compound & space group & theory & remark & net magnetic moment μ [μB/atom] \\
\hline
Ni$_3$TlSnSe$_2$ & R$\bar{3}$m & r²SCAN & the magnetic order is undecided & 0.12 \\
TiNb$_8$Ga & R3m & r²SCAN & - & 0.00 \\
HgCd$_2$Br$_6$ & P$\bar{3}$1m & r2SCAN+rVV10 & - & 0.00 \\
CaYS$_2$ & R$\bar{3}$m & r²SCAN & - & 0.00 \\
Pd$_3$TlH & Pm$\bar{3}$m & r²SCAN & - & 0.00 \\
Y4Ni2Zn3 & P2/m & r²SCAN & - & 0.00 \\
LiMnN$_2$ & P6$_3$/mmc & r²SCAN & - & 0.00 \\
LiYCl$_4$ & I4$_1$/a & r2SCAN+D4 & - & 0.00 \\